Simulation summary

The reaction HfCp(NMe2)3 → Hf(C5H5)(NMe2)2* + NMe2* (HfCp(NMe2)3 = (cyclopentadienyl)tris(dimethylamido)hafnium) at a full inhibitor layer of CF3COOH (bound by CF3COOH → C2O2F3* + ½ H2; 6.1 per nm²), less one molecule per cell, on bare (111) face of copper (lateral cell area: 1.48 nm²) was studied in r2SCAN+rVV10 (remark: not checked against measurements; a surface atom is drawn up, over an unknown barrier; the inhibitors move aside, over an unknown barrier), where its reaction energy (from the separated reactants to the adsorbed products) equals -0.15 eV.
the gas-phase dissociative ionization e⁻ + NbO(OH) → Nb(OH) + O⁺ + 2 e⁻ was studied in r2SCAN-D4//ωB97X-D3(BJ) (remark: not checked against measurements), where its thermochemical threshold energy at 0 K equals 21.21 eV.